Computed values

Task: estimate the r2SCAN shifted to the HSE06 gap + SOC result for BiGaAlSe4 [P4/nnc].
Answer: ordinary refractive index at 589 nm 3.50 and refractive index n_c at 589 nm 3.24

Q: What does r2SCAN+rVV10 give for CaAgPaS4 [Imma]?
A: The theoretical energy band gap is 1.76 eV.